DFT results

We ran RPBE on the Nb–P complex (Nb_W–P_Se) in 2H-WSe2 (2H polytype, at the measured lattice, charge 0, Cs symmetry, local vibrational mode: the 3rd highest of 3, mainly a stretch of W-P) and found that its harmonic wavenumber is 347 1/cm.
We ran rev-vdW-DF2//r2SCAN+rVV10 on SiF4 adsorbate on a clean wurtzite ZnO(10-10) slab (coverage 0.75 per nm², intact) (remark: not checked against measurements) and found that its binding energy to the surface (negative if bound) is -1.50 eV.
When layered hexagonal (held flat) AlN with In on 4.17% of the cation sites and Lu on 4.17% of the cation sites (stress-free, one quasi-random Al44In2Lu2N48 cell) is calculated with r2SCAN+rVV10, the mean net Bader charge of Al is 2.52 e, the mean net Bader charge of In is 1.65 e, the mean net Bader charge of Lu is 1.93 e and the mean net Bader charge of N is -2.46 e.
We ran DD-PBE0 on Ti substitution for Hf at the (110) twin boundary in m-HfO2 (charge 0, one solute atom per 1.15 nm²) (remark: not checked against measurements; the cut leaves faces that lie above the crystal's plain ones) and found that its solute-induced change in the work of separation per solute atom in the Rice-Wang model, solute staying where cleavage leaves it (negative = embrittling) is -0.34 eV.
We ran HSE06 on r2SCAN geometries on an O atom (bonded to 1 In and 3 Zn; 2.26 Å from the defect) at an O vacancy holding two H (charge +2; as one H on metal and a hydroxyl; the missing O was bonded to 2 In and 2 Zn; nearest metals Zn at 1.9 Å, In at 2.4 Å, Zn at 2.7 Å, In at 2.7 Å and Zn at 3.1 Å) in amorphous In-Zn oxide (In:Zn = 1:2) (remark: such values missed their lab check; a learned potential made the glass) and found that its ¹⁷O QCC (C_Q) is -2.77 MHz.
When the gas-phase dissociation AlMe2(AsH3)⁻ (in loosely held pieces) → AlMe(AsH3) + CH3⁻ is calculated with ωB97M-V//ωB97X-D3(BJ) (remark: not checked against measurements), the 0 K dissociation energy is 2.70 eV.
We ran optB88-vdW//rev-vdW-DF2 on the reaction Ru(Me-amd)2(CO)2* → Ru(Me-amd)2(CO)* + CO* on Ru/Si-terminated CsCl-type RuSi(110) (Me-amd: N,N'-dimethylacetamidinate) (remark: the same calculation in rev-vdW-DF2 missed its lab check; the barrier may be too low, as DFT didn't follow the whole path) and found that its intrinsic activation energy of the surface step, from the adsorbed reactant is 0.02 eV and its apparent activation barrier, referenced to the gas-phase reactant is -1.36 eV.
We ran r²SCAN on ZrN in Fm-3m, cubic (under a constant hydrostatic pressure of 4 GPa, in shear on (110) along [1-10], other stresses relaxed, stress and strain counted from the hydrostatic state) (remark: past the first instability in r2SCAN) and found that its shear force per unit deformed area at 14% shear strain is 27.1 GPa, its shear force per unit deformed area at 17.5% shear strain is 28.8 GPa, its shear force per unit deformed area at 21% shear strain is 29.0 GPa and its shear force per unit deformed area at 24.5% shear strain is 27.9 GPa.